## rhombohedral HgCd4Te5 [R3m]
r2SCAN+rVV10 results
max. principal κL (300 K, BTE, r2SCAN): 1.46 W/(m K)